PBEsol on HSE06 geometries predicts that the W–Mg complex (W_{Hf}–Mg_{Hf}) in m-HfO₂ (charge -1, spin 1/2, about C1 symmetry, nucleus: O with 1 W at 1.96 Å, 1 Hf at 2.03 Å and 1 Mg at 2.04 Å, 1.96 Å from the atom with the most spin) has an isotropic part of the ¹⁷O hyperfine tensor of 0.15 MHz, an A_dip(¹⁷O) (A∥ = A_iso + 2A_dip) of -5.23 MHz, an e²qQ/h for ¹⁷O of -2.60 MHz and a N↑ − N↓ in the atom's Voronoi cell of 0.042 electrons.

PBEsol on HSE06 geometries gives the vacancy–Mg complex (V_{Al}–Mg_{Al}) in theta-Al₂O₃ (charge -1, spin 3/2, on the Al site with 4 O at a mean 1.77 Å and the Al site with 6 O at a mean 1.93 Å, about Cs symmetry, nucleus: O with 2 Al at 1.90 Å, with the most spin) (remark: the ground state is unsure) an isotropic part of the ¹⁷O hyperfine tensor of -9.60 MHz, an A_dip(¹⁷O) (A∥ = A_iso + 2A_dip) of -36.7 MHz, an e²qQ/h for ¹⁷O of -12.4 MHz and a N↑ − N↓ in the atom's Voronoi cell of 0.756 electrons.

PBEsol on HSE06 geometries gives the Sc–Sc complex (Sc_{Hf}–Sc_{Hf}) in ordered Hf₀.₅Zr₀.₅O₂ (space group Pc, no. 7) (polar orthorhombic phase, Hf and Zr in alternate (001) planes, charge -1, spin 1/2, about C1 symmetry, nucleus: O with 2 Sc at 2.15 to 2.25 Å and 1 Zr at 2.25 Å, with the most spin) (remark: this charge is never the stable one) an isotropic part of the ¹⁷O hyperfine tensor of -22.5 MHz, an A_dip(¹⁷O) (A∥ = A_iso + 2A_dip) of -86.5 MHz, an e²qQ/h for ¹⁷O of -9.25 MHz and a N↑ − N↓ in the atom's Voronoi cell of 0.591 electrons.

r2SCAN on HSE06 geometries predicts that the F–Nb complex (Fᵢ–Nb_{Zr}) in monoclinic ZrO₂ (space group P2₁/c, no. 14) (charge -1, spin 1/2, about C1 symmetry, nucleus: O with 3 Zr at 2.16 to 2.24 Å and 1 Nb at 2.24 Å, 2.24 Å from the atom with the most spin) (remark: in a test radical the isotropic part was over 25% off the all-electron value) has an isotropic part of the ¹⁷O hyperfine tensor of -5.57 MHz and an A_dip(¹⁷O) (A∥ = A_iso + 2A_dip) of -3.17 MHz.